Computed values

- TaNi$_4$Be in #160: DFT (r2SCAN) compression modulus 232 GPa
- Na$_2$ThOs$_4$Si$_2$P$_2$ in #129: DFT (r2SCAN) compression modulus 108 GPa